DFT results

1. ZrN(100)-supported Rh_5 cluster (bare support), most favorable adsorption geometry found, cluster unreacted with the surface: RPBE (remark: the same calculation in r2SCAN+rVV10 missed its lab check; the program warned about an electronic state) energy released per atom when isolated adatoms aggregate into the cluster (positive if exothermic) 0.46 eV, energy to remove one atom from the cluster as an isolated adatom 0.93 eV, excess energy per atom relative to the bulk metal 0.59 eV, mean adsorption energy per atom relative to free atoms (positive = exothermic) 4.40 eV, energy to split into supported clusters of 3 and 2 atoms 1.08 eV
2. Pd_5 cluster adsorbed on bare tetragonal W2N(001) adopting the β-Mo2N structure, most favorable adsorption geometry found, cluster unreacted with the surface: RPBE (remark: the same calculation in r2SCAN+rVV10 missed its lab check; the surface is metastable, as it has a lower form) energy released per atom when isolated adatoms aggregate into the cluster (positive if exothermic) -0.09 eV, mean adsorption energy per atom relative to free atoms (positive = exothermic) 3.61 eV